Calculated properties

ScAl3N4 [#8], temperature: 300, mass of: Sc, mass: 69.7 by Boltzmann equation in the hybrid HSE06, with Sc's mass set to 69.7 => wave-like tunneling fraction of κ_L at 300 K from the HSE06 Boltzmann transport equation with one element's atomic mass altered 0.16 %, relative contribution of four-phonon processes to the scattering of heat-carrying modes at 300 K, from the HSE06 Boltzmann transport equation with the atomic mass of one element modified 1.7 %, Λ_50% of κ_L accumulation (300 K, BTE, HSE06, one element's mass changed) 149.7 nm, a-axis phonon thermal conductivity κ_ph at T = 300 K from HSE06 Boltzmann transport with one element's mass artificially changed 62.96 W/(m·K), lattice thermal conductivity along the b axis at 300 K from the Boltzmann transport equation in HSE06 with the atomic mass of one element changed 92.88 W/(m·K), κ_ph parallel to c at 300 K from the Peierls–Boltzmann equation at the HSE06 level, with one element assigned a different mass 61.56 W/(m·K)
RuIn3 [#136], temperature: 300, mass of: Ru, mass: 238.0 by Boltzmann equation in the hybrid HSE06, with Ru's mass set to 238 => wave-like tunneling fraction of κ_L at 300 K from the HSE06 Boltzmann transport equation with one element's atomic mass altered 4.67 %, relative contribution of four-phonon processes to the scattering of heat-carrying modes at 300 K, from the HSE06 Boltzmann transport equation with the atomic mass of one element modified 4.1 %, Λ_50% of κ_L accumulation (300 K, BTE, HSE06, one element's mass changed) 54.0 nm, a-axis phonon thermal conductivity κ_ph at T = 300 K from HSE06 Boltzmann transport with one element's mass artificially changed 3.95 W/(m·K), lattice thermal conductivity along the b axis at 300 K from the Boltzmann transport equation in HSE06 with the atomic mass of one element changed 3.95 W/(m·K), κ_ph parallel to c at 300 K from the Peierls–Boltzmann equation at the HSE06 level, with one element assigned a different mass 3.16 W/(m·K)
monoclinic hafnium oxide [#14], temperature: 300, grain: 20, mass of: Hf, mass: 91.2 by Boltzmann equation in the hybrid HSE06, with Hf's mass set to 91.2 => wave-like tunneling fraction of κ_L at 300 K from the HSE06 Boltzmann transport equation with one element's atomic mass altered 3.59 %, relative contribution of four-phonon processes to the scattering of heat-carrying modes at 300 K, from the HSE06 Boltzmann transport equation with the atomic mass of one element modified 3.4 %, Λ_50% of κ_L accumulation (300 K, BTE, HSE06, one element's mass changed) 30.6 nm, a-axis phonon thermal conductivity κ_ph at T = 300 K from HSE06 Boltzmann transport with one element's mass artificially changed 12.47 W/(m·K), lattice thermal conductivity along the b axis at 300 K from the Boltzmann transport equation in HSE06 with the atomic mass of one element changed 13.07 W/(m·K), κ_ph parallel to c at 300 K from the Peierls–Boltzmann equation at the HSE06 level, with one element assigned a different mass 10.92 W/(m·K)
LuAuO2 [R-3m], temperature: 300, mass of: Au, mass: 63.5 by Boltzmann equation in the hybrid HSE06, with Au's mass set to 63.5 => wave-like tunneling fraction of κ_L at 300 K from the HSE06 Boltzmann transport equation with one element's atomic mass altered 0.47 %, relative contribution of four-phonon processes to the scattering of heat-carrying modes at 300 K, from the HSE06 Boltzmann transport equation with the atomic mass of one element modified 13.3 %, Λ_50% of κ_L accumulation (300 K, BTE, HSE06, one element's mass changed) 176.7 nm, a-axis phonon thermal conductivity κ_ph at T = 300 K from HSE06 Boltzmann transport with one element's mass artificially changed 17.93 W/(m·K), lattice thermal conductivity along the b axis at 300 K from the Boltzmann transport equation in HSE06 with the atomic mass of one element changed 17.93 W/(m·K), κ_ph parallel to c at 300 K from the Peierls–Boltzmann equation at the HSE06 level, with one element assigned a different mass 24.19 W/(m·K)
Ag2InGaS4 [I-4], temperature: 300, mass of: In, mass: 65.4 by Boltzmann equation in the hybrid HSE06, with In's mass set to 65.4 => wave-like tunneling fraction of κ_L at 300 K from the HSE06 Boltzmann transport equation with one element's atomic mass altered 8.31 %, relative contribution of four-phonon processes to the scattering of heat-carrying modes at 300 K, from the HSE06 Boltzmann transport equation with the atomic mass of one element modified 29.0 %, Λ_50% of κ_L accumulation (300 K, BTE, HSE06, one element's mass changed) 45.0 nm, a-axis phonon thermal conductivity κ_ph at T = 300 K from HSE06 Boltzmann transport with one element's mass artificially changed 1.35 W/(m·K), lattice thermal conductivity along the b axis at 300 K from the Boltzmann transport equation in HSE06 with the atomic mass of one element changed 1.35 W/(m·K), κ_ph parallel to c at 300 K from the Peierls–Boltzmann equation at the HSE06 level, with one element assigned a different mass 1.27 W/(m·K)
Mg3ZnS4 [#31], temperature: 300, mass of: Zn, mass: 24.3 by Boltzmann equation in the hybrid HSE06, with Zn's mass set to 24.3 => wave-like tunneling fraction of κ_L at 300 K from the HSE06 Boltzmann transport equation with one element's atomic mass altered 1.44 %, relative contribution of four-phonon processes to the scattering of heat-carrying modes at 300 K, from the HSE06 Boltzmann transport equation with the atomic mass of one element modified 13.1 %, Λ_50% of κ_L accumulation (300 K, BTE, HSE06, one element's mass changed) 79.2 nm, a-axis phonon thermal conductivity κ_ph at T = 300 K from HSE06 Boltzmann transport with one element's mass artificially changed 26.84 W/(m·K), lattice thermal conductivity along the b axis at 300 K from the Boltzmann transport equation in HSE06 with the atomic mass of one element changed 27.94 W/(m·K), κ_ph parallel to c at 300 K from the Peierls–Boltzmann equation at the HSE06 level, with one element assigned a different mass 26.99 W/(m·K)
MgZn4Te5 [#82], temperature: 300, mass of: Mg, mass: 65.4 by Boltzmann equation in the hybrid HSE06, with Mg's mass set to 65.4 => wave-like tunneling fraction of κ_L at 300 K from the HSE06 Boltzmann transport equation with one element's atomic mass altered 1.10 %, relative contribution of four-phonon processes to the scattering of heat-carrying modes at 300 K, from the HSE06 Boltzmann transport equation with the atomic mass of one element modified 16.6 %, Λ_50% of κ_L accumulation (300 K, BTE, HSE06, one element's mass changed) 356.3 nm, a-axis phonon thermal conductivity κ_ph at T = 300 K from HSE06 Boltzmann transport with one element's mass artificially changed 12.86 W/(m·K), lattice thermal conductivity along the b axis at 300 K from the Boltzmann transport equation in HSE06 with the atomic mass of one element changed 12.86 W/(m·K), κ_ph parallel to c at 300 K from the Peierls–Boltzmann equation at the HSE06 level, with one element assigned a different mass 12.44 W/(m·K)
BaCu2O2 [#141], temperature: 300, mass of: Cu, mass: 16.0 by Boltzmann equation in the hybrid HSE06, with Cu's mass set to 16 => wave-like tunneling fraction of κ_L at 300 K from the HSE06 Boltzmann transport equation with one element's atomic mass altered 10.57 %, relative contribution of four-phonon processes to the scattering of heat-carrying modes at 300 K, from the HSE06 Boltzmann transport equation with the atomic mass of one element modified 21.0 %, Λ_50% of κ_L accumulation (300 K, BTE, HSE06, one element's mass changed) 6.1 nm, a-axis phonon thermal conductivity κ_ph at T = 300 K from HSE06 Boltzmann transport with one element's mass artificially changed 3.94 W/(m·K), lattice thermal conductivity along the b axis at 300 K from the Boltzmann transport equation in HSE06 with the atomic mass of one element changed 3.94 W/(m·K), κ_ph parallel to c at 300 K from the Peierls–Boltzmann equation at the HSE06 level, with one element assigned a different mass 2.00 W/(m·K)
Be2Si2As3P [C2], temperature: 300, mass of: Be, mass: 65.4 by Boltzmann equation in the hybrid HSE06, with Be's mass set to 65.4 => wave-like tunneling fraction of κ_L at 300 K from the HSE06 Boltzmann transport equation with one element's atomic mass altered 0.13 %, relative contribution of four-phonon processes to the scattering of heat-carrying modes at 300 K, from the HSE06 Boltzmann transport equation with the atomic mass of one element modified 5.3 %, Λ_50% of κ_L accumulation (300 K, BTE, HSE06, one element's mass changed) 272.3 nm, a-axis phonon thermal conductivity κ_ph at T = 300 K from HSE06 Boltzmann transport with one element's mass artificially changed 39.47 W/(m·K), lattice thermal conductivity along the b axis at 300 K from the Boltzmann transport equation in HSE06 with the atomic mass of one element changed 40.41 W/(m·K), κ_ph parallel to c at 300 K from the Peierls–Boltzmann equation at the HSE06 level, with one element assigned a different mass 39.32 W/(m·K)
yttrium indium oxide (YInO3) [#148], temperature: 300, mass of: Y, mass: 45.0 by Boltzmann equation in the hybrid HSE06, with Y's mass set to 45 => wave-like tunneling fraction of κ_L at 300 K from the HSE06 Boltzmann transport equation with one element's atomic mass altered 3.75 %, relative contribution of four-phonon processes to the scattering of heat-carrying modes at 300 K, from the HSE06 Boltzmann transport equation with the atomic mass of one element modified 3.2 %, Λ_50% of κ_L accumulation (300 K, BTE, HSE06, one element's mass changed) 74.6 nm, a-axis phonon thermal conductivity κ_ph at T = 300 K from HSE06 Boltzmann transport with one element's mass artificially changed 10.20 W/(m·K), lattice thermal conductivity along the b axis at 300 K from the Boltzmann transport equation in HSE06 with the atomic mass of one element changed 10.20 W/(m·K), κ_ph parallel to c at 300 K from the Peierls–Boltzmann equation at the HSE06 level, with one element assigned a different mass 9.37 W/(m·K)
MgZn3O4 [#215], temperature: 300, mass of: Mg, mass: 176.0 by Boltzmann equation in the hybrid HSE06, with Mg's mass set to 176 => wave-like tunneling fraction of κ_L at 300 K from the HSE06 Boltzmann transport equation with one element's atomic mass altered 1.22 %, relative contribution of four-phonon processes to the scattering of heat-carrying modes at 300 K, from the HSE06 Boltzmann transport equation with the atomic mass of one element modified 6.4 %, Λ_50% of κ_L accumulation (300 K, BTE, HSE06, one element's mass changed) 132.5 nm, a-axis phonon thermal conductivity κ_ph at T = 300 K from HSE06 Boltzmann transport with one element's mass artificially changed 32.31 W/(m·K), lattice thermal conductivity along the b axis at 300 K from the Boltzmann transport equation in HSE06 with the atomic mass of one element changed 32.31 W/(m·K), κ_ph parallel to c at 300 K from the Peierls–Boltzmann equation at the HSE06 level, with one element assigned a different mass 32.31 W/(m·K)
ilmenite-type magnesium metastannate [#148], temperature: 300, mass of: Mg, mass: 65.4 by Boltzmann equation in the hybrid HSE06, with Mg's mass set to 65.4 => wave-like tunneling fraction of κ_L at 300 K from the HSE06 Boltzmann transport equation with one element's atomic mass altered 2.45 %, relative contribution of four-phonon processes to the scattering of heat-carrying modes at 300 K, from the HSE06 Boltzmann transport equation with the atomic mass of one element modified 5.3 %, Λ_50% of κ_L accumulation (300 K, BTE, HSE06, one element's mass changed) 83.7 nm, a-axis phonon thermal conductivity κ_ph at T = 300 K from HSE06 Boltzmann transport with one element's mass artificially changed 11.67 W/(m·K), lattice thermal conductivity along the b axis at 300 K from the Boltzmann transport equation in HSE06 with the atomic mass of one element changed 11.67 W/(m·K), κ_ph parallel to c at 300 K from the Peierls–Boltzmann equation at the HSE06 level, with one element assigned a different mass 10.57 W/(m·K)
β-NaFeO2-type magnesium tin nitride, temperature: 300, grain: 20, mass of: Mg, mass: 65.4 by Boltzmann equation in the hybrid HSE06, with Mg's mass set to 65.4 => wave-like tunneling fraction of κ_L at 300 K from the HSE06 Boltzmann transport equation with one element's atomic mass altered 0.38 %, relative contribution of four-phonon processes to the scattering of heat-carrying modes at 300 K, from the HSE06 Boltzmann transport equation with the atomic mass of one element modified 3.1 %, Λ_50% of κ_L accumulation (300 K, BTE, HSE06, one element's mass changed) 235.6 nm, a-axis phonon thermal conductivity κ_ph at T = 300 K from HSE06 Boltzmann transport with one element's mass artificially changed 50.77 W/(m·K), lattice thermal conductivity along the b axis at 300 K from the Boltzmann transport equation in HSE06 with the atomic mass of one element changed 46.17 W/(m·K), κ_ph parallel to c at 300 K from the Peierls–Boltzmann equation at the HSE06 level, with one element assigned a different mass 56.05 W/(m·K)
wadeite-type Rb2TiSi3O9, temperature: 300, mass of: Ti, mass: 178.5 by Boltzmann equation in the hybrid HSE06, with Ti's mass set to 178.5 => wave-like tunneling fraction of κ_L at 300 K from the HSE06 Boltzmann transport equation with one element's atomic mass altered 15.98 %, relative contribution of four-phonon processes to the scattering of heat-carrying modes at 300 K, from the HSE06 Boltzmann transport equation with the atomic mass of one element modified 12.3 %, Λ_50% of κ_L accumulation (300 K, BTE, HSE06, one element's mass changed) 31.8 nm, a-axis phonon thermal conductivity κ_ph at T = 300 K from HSE06 Boltzmann transport with one element's mass artificially changed 2.15 W/(m·K), lattice thermal conductivity along the b axis at 300 K from the Boltzmann transport equation in HSE06 with the atomic mass of one element changed 2.15 W/(m·K), κ_ph parallel to c at 300 K from the Peierls–Boltzmann equation at the HSE06 level, with one element assigned a different mass 2.92 W/(m·K)
CuHg2GaS4 [I-4], temperature: 300, mass of: Hg, mass: 66.0 by Boltzmann equation in the hybrid HSE06, with Hg's mass set to 66 => wave-like tunneling fraction of κ_L at 300 K from the HSE06 Boltzmann transport equation with one element's atomic mass altered 5.00 %, relative contribution of four-phonon processes to the scattering of heat-carrying modes at 300 K, from the HSE06 Boltzmann transport equation with the atomic mass of one element modified 29.0 %, Λ_50% of κ_L accumulation (300 K, BTE, HSE06, one element's mass changed) 100.1 nm, a-axis phonon thermal conductivity κ_ph at T = 300 K from HSE06 Boltzmann transport with one element's mass artificially changed 2.99 W/(m·K), lattice thermal conductivity along the b axis at 300 K from the Boltzmann transport equation in HSE06 with the atomic mass of one element changed 2.99 W/(m·K), κ_ph parallel to c at 300 K from the Peierls–Boltzmann equation at the HSE06 level, with one element assigned a different mass 2.91 W/(m·K)
MgHgTe2 [#122], temperature: 300, mass of: Mg, mass: 200.6 by Boltzmann equation in the hybrid HSE06, with Mg's mass set to 200.6 => wave-like tunneling fraction of κ_L at 300 K from the HSE06 Boltzmann transport equation with one element's atomic mass altered 4.30 %, relative contribution of four-phonon processes to the scattering of heat-carrying modes at 300 K, from the HSE06 Boltzmann transport equation with the atomic mass of one element modified 32.7 %, Λ_50% of κ_L accumulation (300 K, BTE, HSE06, one element's mass changed) 87.6 nm, a-axis phonon thermal conductivity κ_ph at T = 300 K from HSE06 Boltzmann transport with one element's mass artificially changed 1.97 W/(m·K), lattice thermal conductivity along the b axis at 300 K from the Boltzmann transport equation in HSE06 with the atomic mass of one element changed 1.97 W/(m·K), κ_ph parallel to c at 300 K from the Peierls–Boltzmann equation at the HSE06 level, with one element assigned a different mass 1.88 W/(m·K)
Zn2Sn2AsP3 [#5], temperature: 300, mass of: As, mass: 31.0 by Boltzmann equation in the hybrid HSE06, with As's mass set to 31 => wave-like tunneling fraction of κ_L at 300 K from the HSE06 Boltzmann transport equation with one element's atomic mass altered 0.23 %, relative contribution of four-phonon processes to the scattering of heat-carrying modes at 300 K, from the HSE06 Boltzmann transport equation with the atomic mass of one element modified 14.5 %, Λ_50% of κ_L accumulation (300 K, BTE, HSE06, one element's mass changed) 425.9 nm, a-axis phonon thermal conductivity κ_ph at T = 300 K from HSE06 Boltzmann transport with one element's mass artificially changed 36.75 W/(m·K), lattice thermal conductivity along the b axis at 300 K from the Boltzmann transport equation in HSE06 with the atomic mass of one element changed 32.07 W/(m·K), κ_ph parallel to c at 300 K from the Peierls–Boltzmann equation at the HSE06 level, with one element assigned a different mass 34.54 W/(m·K)
CuZn2AlTe4 [#121], temperature: 300, mass of: Al, mass: 67.2 by Boltzmann equation in the hybrid HSE06, with Al's mass set to 67.2 => wave-like tunneling fraction of κ_L at 300 K from the HSE06 Boltzmann transport equation with one element's atomic mass altered 1.14 %, relative contribution of four-phonon processes to the scattering of heat-carrying modes at 300 K, from the HSE06 Boltzmann transport equation with the atomic mass of one element modified 15.4 %, Λ_50% of κ_L accumulation (300 K, BTE, HSE06, one element's mass changed) 197.3 nm, a-axis phonon thermal conductivity κ_ph at T = 300 K from HSE06 Boltzmann transport with one element's mass artificially changed 10.30 W/(m·K), lattice thermal conductivity along the b axis at 300 K from the Boltzmann transport equation in HSE06 with the atomic mass of one element changed 10.30 W/(m·K), κ_ph parallel to c at 300 K from the Peierls–Boltzmann equation at the HSE06 level, with one element assigned a different mass 10.70 W/(m·K)
dicalcium silicate (Ca2SiO4) [#164], temperature: 300, mass of: Si, mass: 72.6 by Boltzmann equation in the hybrid HSE06, with Si's mass set to 72.6 => wave-like tunneling fraction of κ_L at 300 K from the HSE06 Boltzmann transport equation with one element's atomic mass altered 9.26 %, relative contribution of four-phonon processes to the scattering of heat-carrying modes at 300 K, from the HSE06 Boltzmann transport equation with the atomic mass of one element modified 14.1 %, Λ_50% of κ_L accumulation (300 K, BTE, HSE06, one element's mass changed) 9.8 nm, a-axis phonon thermal conductivity κ_ph at T = 300 K from HSE06 Boltzmann transport with one element's mass artificially changed 2.56 W/(m·K), lattice thermal conductivity along the b axis at 300 K from the Boltzmann transport equation in HSE06 with the atomic mass of one element changed 2.56 W/(m·K), κ_ph parallel to c at 300 K from the Peierls–Boltzmann equation at the HSE06 level, with one element assigned a different mass 6.46 W/(m·K)
AgAl3As2Se2 [#115], temperature: 300, grain: 20, mass of: Ag, mass: 63.5 by Boltzmann equation in the hybrid HSE06, with Ag's mass set to 63.5 => wave-like tunneling fraction of κ_L at 300 K from the HSE06 Boltzmann transport equation with one element's atomic mass altered 2.88 %, relative contribution of four-phonon processes to the scattering of heat-carrying modes at 300 K, from the HSE06 Boltzmann transport equation with the atomic mass of one element modified 21.0 %, Λ_50% of κ_L accumulation (300 K, BTE, HSE06, one element's mass changed) 22.9 nm, a-axis phonon thermal conductivity κ_ph at T = 300 K from HSE06 Boltzmann transport with one element's mass artificially changed 5.00 W/(m·K), lattice thermal conductivity along the b axis at 300 K from the Boltzmann transport equation in HSE06 with the atomic mass of one element changed 5.00 W/(m·K), κ_ph parallel to c at 300 K from the Peierls–Boltzmann equation at the HSE06 level, with one element assigned a different mass 1.96 W/(m·K)
BaGa2SiS6 [#1], temperature: 300, mass of: Si, mass: 72.6 by Boltzmann equation in the hybrid HSE06, with Si's mass set to 72.6 => wave-like tunneling fraction of κ_L at 300 K from the HSE06 Boltzmann transport equation with one element's atomic mass altered 15.00 %, relative contribution of four-phonon processes to the scattering of heat-carrying modes at 300 K, from the HSE06 Boltzmann transport equation with the atomic mass of one element modified 15.0 %, Λ_50% of κ_L accumulation (300 K, BTE, HSE06, one element's mass changed) 14.0 nm, a-axis phonon thermal conductivity κ_ph at T = 300 K from HSE06 Boltzmann transport with one element's mass artificially changed 0.81 W/(m·K), lattice thermal conductivity along the b axis at 300 K from the Boltzmann transport equation in HSE06 with the atomic mass of one element changed 0.89 W/(m·K), κ_ph parallel to c at 300 K from the Peierls–Boltzmann equation at the HSE06 level, with one element assigned a different mass 0.81 W/(m·K)
NaScSnO4 [#26], temperature: 300, mass of: Sc, mass: 118.7 by Boltzmann equation in the hybrid HSE06, with Sc's mass set to 118.7 => wave-like tunneling fraction of κ_L at 300 K from the HSE06 Boltzmann transport equation with one element's atomic mass altered 7.12 %, relative contribution of four-phonon processes to the scattering of heat-carrying modes at 300 K, from the HSE06 Boltzmann transport equation with the atomic mass of one element modified 10.6 %, Λ_50% of κ_L accumulation (300 K, BTE, HSE06, one element's mass changed) 25.8 nm, a-axis phonon thermal conductivity κ_ph at T = 300 K from HSE06 Boltzmann transport with one element's mass artificially changed 11.66 W/(m·K), lattice thermal conductivity along the b axis at 300 K from the Boltzmann transport equation in HSE06 with the atomic mass of one element changed 4.19 W/(m·K), κ_ph parallel to c at 300 K from the Peierls–Boltzmann equation at the HSE06 level, with one element assigned a different mass 3.76 W/(m·K)
Mg3HgTe4 [#215], temperature: 300, mass of: Hg, mass: 24.3 by Boltzmann equation in the hybrid HSE06, with Hg's mass set to 24.3 => wave-like tunneling fraction of κ_L at 300 K from the HSE06 Boltzmann transport equation with one element's atomic mass altered 1.58 %, relative contribution of four-phonon processes to the scattering of heat-carrying modes at 300 K, from the HSE06 Boltzmann transport equation with the atomic mass of one element modified 19.4 %, Λ_50% of κ_L accumulation (300 K, BTE, HSE06, one element's mass changed) 193.7 nm, a-axis phonon thermal conductivity κ_ph at T = 300 K from HSE06 Boltzmann transport with one element's mass artificially changed 8.66 W/(m·K), lattice thermal conductivity along the b axis at 300 K from the Boltzmann transport equation in HSE06 with the atomic mass of one element changed 8.66 W/(m·K), κ_ph parallel to c at 300 K from the Peierls–Boltzmann equation at the HSE06 level, with one element assigned a different mass 8.66 W/(m·K)
RaZnOS [#63], temperature: 300, mass of: Ra, mass: 137.3 by Boltzmann equation in the hybrid HSE06, with Ra's mass set to 137.3 => wave-like tunneling fraction of κ_L at 300 K from the HSE06 Boltzmann transport equation with one element's atomic mass altered 5.11 %, relative contribution of four-phonon processes to the scattering of heat-carrying modes at 300 K, from the HSE06 Boltzmann transport equation with the atomic mass of one element modified 10.2 %, Λ_50% of κ_L accumulation (300 K, BTE, HSE06, one element's mass changed) 23.8 nm, a-axis phonon thermal conductivity κ_ph at T = 300 K from HSE06 Boltzmann transport with one element's mass artificially changed 2.98 W/(m·K), lattice thermal conductivity along the b axis at 300 K from the Boltzmann transport equation in HSE06 with the atomic mass of one element changed 2.21 W/(m·K), κ_ph parallel to c at 300 K from the Peierls–Boltzmann equation at the HSE06 level, with one element assigned a different mass 3.94 W/(m·K)